Crystal  System  Theory  Remark  Result
TaOBr + O⁻ channel of DEA to gaseous TaO₂Br  -  PBE0-D3(BJ)//ωB97X-D3(BJ)  not checked against measurements; a ground state's spin is unsure  thermochemical threshold at 0 K 5.42 eV
ligand exchange reaction [Co(NH₂OH)(H₂O)₅]²⁺ + NH₂OH → [Co(NH₂OH)₂(H₂O)₄]²⁺ + H₂O in water  ligand, in any protonation state: hydroxylamine  r²SCAN-D4/SMD//B3LYP-D4 with no outer waters  the same calculation in ωB97M-V/SMD missed its lab check; the method's mean absolute error on like measurements is 8.8 log units  log10 of the association constant at 25 °C 3.9
W_3 cluster on the clean GaN(101̄0) surface  unreacted with the surface  r²SCAN+rVV10  this method missed its lab check  energy of the heaped or upright form less the flat-lying form 1.14 eV
cyclo[CH(SiH3)CHCHCHCH] adsorbed on Si-terminated C49-TiSi2(021) (axes a < c < b)  -  r²SCAN+rVV10//rev-vdW-DF2  the same calculation in rev-vdW-DF2 missed its lab check on binding energies  harmonic Gibbs free energy of adsorption at 10 Pa and 200 °C -0.42 eV; harmonic Gibbs free energy of adsorption at 10 Pa and 300 °C -0.08 eV; harmonic Gibbs free energy of adsorption at 10 Pa and 400 °C 0.26 eV
amorphous Al₂O₃ surface carrying 7.2 × 10¹⁴ OH/cm²  band of the umbrella of CH3 bonded to Si (3 modes per cell) at the reacting site after the step O-H* + SiMe3(NMe2) → O-SiMe3* + HNMe2, 1.1 nm² cell  r²SCAN+rVV10  not checked against measurements; one small patch, and a learned potential made the glass; the product may have lower forms  per-cell infrared absorption intensity for light polarized normal to the surface 36 km/mol
amorphous InGaZnO4 of low density (5.24 g/cm³)  Zn atom (bonded to 4 O; 3.96 Å from the defect) at an O vacancy holding one H (charge +1; as H on metal; the missing O was bonded to 2 In and 1 Ga; nearest metals In at 2.0 Å, Ga at 2.0 Å, In at 2.1 Å, Ga at 3.0 Å and In at 3.5 Å)  DFT-r2SCAN  such values missed their lab check; a learned potential made the glass  C_Q(⁶⁷Zn) 29.2 MHz; EFG tensor asymmetry 0.74
surface-bound SiH on the Si-terminated (112) plane of tetragonal-phase MoSi₂  1.24 nm² cell  r²SCAN+rVV10//rev-vdW-DF2  not checked against measurements; may be far too high, as forms that rebuild the surface were set aside  integral formation energy per adsorbate at 4.8 nm⁻², SiH₄(g)/H₂(g) references -0.32 eV
wurtzite ZnO doped with 75% Mg on the cation sites  stress-free, one quasi-random Mg36Zn12O48 cell, single domain  DFT-HSE06  the same calculation in r2SCAN+rVV10 missed its lab check  piezoelectric strain constant d33 19.5 pm/V; piezoelectric strain constant d31 -8.0 pm/V; piezoelectric strain constant d15 -7.2 pm/V; d33,f with in-plane substrate clamping, along c 9.88 pm/V
[Cu(C₅H₇O₂)(OH)(H₂O)₂]⁰(aq)  square pyramidal, doublet, ligand bound by 2 carbonyl O; ligand, in any protonation state: acetylacetonate  B3LYP-D4/C-PCM with no outer waters  -  O–H bond length of the H with the most positive partial charge 0.971 Å; vibrational ZPE 450.9 kJ mol⁻¹; co-ordination number of the copper centre 5
gas-phase reaction ZrCp2Cl2 + HF → ZrCpFCl2 + CpH  -  r²SCAN-D4//PBE0-D3(BJ)  not checked against measurements  reaction enthalpy at 298 K -29.6 kJ mol⁻¹
adsorbate-free Ir(111)  surface Ir atom (bonded to 9 Ir, and to O of the adsorbate; level with the adsorbate-free surface's top heavy atom) beside intact adsorbed H2O, coverage 0.98 per nm²  r²SCAN+rVV10  -  lower end of the Ir–Ir bond-length range 2.69 Å; length of the longest iridium–iridium bond 2.74 Å; bond length between surface Ir and adsorbate O 2.26 Å
non-crystalline SiO₂ with 4.1 surface OH groups per square nanometer  reaction O-H* + AlMe2(OiPr) → O-AlMe(OiPr)* + CH4 (AlMe2(OiPr) = isopropoxodimethylaluminium) at a full inhibitor layer of (dimethylamino)trimethylsilane (bound by SiMe3(NMe2) + H* → SiC3H9* + C2H7N; 2.8 per nm²), less one molecule per cell,, 1.45 nm² cell  r²SCAN+rVV10  an unconfirmed saddle; one patch of a glass that a learned potential made; the slab has a lower form  Bader net atomic charge of the reacting O at the saddle point -1.58 e; Bader net atomic charge of the reacting H at the saddle point 0.54 e; Bader net atomic charge of the reacting Al at the saddle point 2.48 e; Bader net atomic charge of the reacting C at the saddle point -0.69 e
aqueous half-reaction [RuOF4(H2O)] + 2 H⁺ + 2 e⁻ ⇌ [RuF4(H2O)2]  -  r²SCAN-D4/SMD//B3LYP-D4 with 12 explicit outer waters  the method's mean absolute error on like measurements is 0.30 V; spin-contaminated  standard reduction potential on the SHE scale 1.46 V
surface reaction HfCl₄_ads → HfCl₃_ads + Cl_ads on HfN(100), Hf/N termination  -  RPBE//rev-vdW-DF2  this method puts whole depositions too far uphill; the program warned about an electronic state  reaction energy for separately adsorbed reactants and products 0.53 eV
Si(100)-(2×1), with one F on each dimer atom  B atom (in BCl2; bonded to 2 Cl, and to F of the surface) of reacted BCl3 (split into BCl2F (with F from the slab, with no bond to the surface) and Cl (on Si)), coverage 0.85 per nm²  r²SCAN on r²SCAN+rVV10 geometries  other products may be lower  B Bader charge (ground state) 2.21 e
Si-terminated PtSi(011) slab (axes b < a < c) carrying adsorbed HCHO  -  RPBE//rev-vdW-DF2  the same calculation in rev-vdW-DF2 missed its lab check  surface binding energy of the adsorbate, E_b (negative if bound) -1.51 eV; energy of formation from CH₄(g), H₂O(g) and H₂(g) 0.86 eV